Simulation summary

According to DFT (PBEsol), Cu2BaAs2 (space group I4/mmm) has a DOS within ~0.4 eV of EF of 0.431 states/eV per atom.
According to SCAN, Ni3CoSi8 (space group Pm-3m) has a DOS within ~0.4 eV of EF of 0.184 states/eV per atom.
According to LDA (VWN), an In_Sn center in Sn2NbS6 (space group P-3m1) (25% In doping) has a DOS within ~0.4 eV of EF of 0.377 states/eV per atom.
At the DFT (PBEsol) level, HfCo2Si2 (space group I4/mmm) shows a DOS within ~0.4 eV of EF of 0.546 states/eV per atom.